Simulation summary

non-crystalline Ga-Zn oxide of metal composition Ga:Zn = 2:1, Ga atom (bonded to 4 O at 1.83 to 1.85 Å), pristine, quenched model 1; LAK on r2SCAN geometries (remark: such values missed their lab check; a learned potential made the glass); NQCC C_Q for Ga-71: -10.9 MHz
self-trapped hole center in the peroxide configuration (q = +2) in a-InGaZnO4 (quench rate 3 K ps⁻¹), localized within a few Å of a VBM O site, initially with d(O–Ga) = 1.82 Å and d(O–Zn) = 1.98, 2.02, 2.11 Å; r2SCAN (remark: a learned potential made the glass; not checked against measurements, and a related check on crystals missed; a single hole may be bound too weakly; one site in one model; the holes would rather be in the valence band); effective U parameter (correlation energy): -0.12 eV
alpha-Al2O3 (R-3c), interstitial Ir, net spin 1 μB at charge +2 and 0 μB at charge +1; DD-r2SCAN (remark: such values missed their lab check); structural relaxation energy of the q = +2 state from the atomic positions of the q = +1 state: 2.05 eV; Huang–Rhys factor on the q = +2 potential energy surface, starting from the q = +1 structure: 69; effective vibrational quantum ħΩ at charge +2 along the generalized coordinate Q between charge states +2 and +1: 25 meV; structural relaxation energy of the q = +1 state from the atomic positions of the q = +2 state: 2.04 eV; Huang–Rhys factor on the q = +1 potential energy surface, starting from the q = +2 structure: 61; effective vibrational quantum ħΩ at charge +1 along the generalized coordinate Q between charge states +2 and +1: 28 meV
CNH(a) → NH(a) + C(a) on the molybdenum (111) surface; rev-vdW-DF2 (remark: this method missed its lab check); barrier height from the adsorbed reactant to the transition state: 0.57 eV
Ti(HI)NI3 on the mixed nitrogen/titanium-terminated TiN (100) surface; rev-vdW-DF2; q_ads (Bader): -1.13 e; work function change upon adsorption at one adsorbate per 1.07 nm²: 1.15 eV; largest harmonic frequency of the adsorbed species: 2164 1/cm
hydroxylated monoclinic ZrO2(-111), with 4.5 bridging OH per nm², C atom (in C4H9S; bonded to 2 H, C and S) of reacted BuSH (split into C4H9S (on Zr) and H (on O)), coverage 0.75 per nm²; r2SCAN ΔSCF on r2SCAN+rVV10 geometries (remark: not checked against measurements; other products may be lower); core-level C 1s binding-energy shift (relative to C bonded to 2 H, C and S in gaseous BuSH): -1.93 eV; initial-state part of the C 1s shift (relative to C bonded to 2 H, C and S in gaseous BuSH): -0.56 eV; final-state (screening) part of the C 1s shift (relative to C bonded to 2 H, C and S in gaseous BuSH): -1.37 eV
first transition state in the aqueous cleavage of the Si-O bond of Si(OSiH3)2(OH)-OSiH3 (a cluster model of SiO2) by H2O2 (keeping its O-O bond), 3 further explicit waters, etchant at 1 mol/L, associative path; at this point: Si-O forms and H transfer; ωB97M-V/SMD//B3LYP-D4; WBI(Si–O_leaving): 0.57; intrinsic atomic orbital partial charge on the central silicon atom: 1.86 e; IAO-derived partial atomic charge on the O being displaced: -1.02 e; WBI(Si–O, forming): 0.39
amorphous In-Ga oxide (In:Ga = 1:1), O atom (bonded to 2 In and 1 Ga; 2.55 Å from the defect) at an O vacancy holding one H (charge +1; as H on metal; the missing O was bonded to 3 In and 1 Ga; nearest metals Ga at 1.9 Å, In at 2.2 Å, In at 2.5 Å, In at 2.8 Å and In at 3.2 Å); HSE06 on r2SCAN geometries (remark: such values missed their lab check; a learned potential made the glass); NQCC C_Q for ¹⁷O: 5.37 MHz
CCHCHC(C)CHC adsorbed on Ir(111); RPBE//rev-vdW-DF2 (remark: the same calculation in rev-vdW-DF2 missed its lab check); formation energy ΔEf with respect to gaseous CH4 and H2: 9.50 eV
amorphous In-Ga-Zn oxide (In:Ga:Zn = 3:1:2), O atom (bonded to 1 In, 1 Ga and 1 Zn at 1.89 to 2.10 Å) (the lower in coupling of 2 such), defect-free, quenched sample 5; LAK on r2SCAN geometries (remark: such values missed their lab check; a learned potential made the glass); NQCC C_Q for ¹⁷O: -3.95 MHz
parallel bilayer of BN midway between Ab Bc and Ab Ca stacking, compressed along the stacking direction at 8 GPa, stacking written bottom first, anions in caps; rev-vdW-DF2 (remark: not checked against measurements; sensitive to the choice of valence shells); energy (enthalpy) relative to Ab Bc stacking: 13.35 meV per unit cell; vertical distance between the nearest atomic planes of adjacent layers: 2.926 angstrom
aqueous In-O scission with HF2⁻ as the etching species (InF2(H2O)-OIn(OH)2(H2O) cluster for In2O3), 3 extra explicit H2O, [etchant] = 1 M, incoming ligand coordinates to the metal first; r2SCAN-D4/SMD//B3LYP-D4 (remark: this method missed its lab check; includes the metal's uptake of water; the metal may hold too few waters; forms with a further bridge, which can be much lower, were left out); G_rel of the product complex (25 °C, reference: infinitely separated reactants): -77.9 kJ mol⁻¹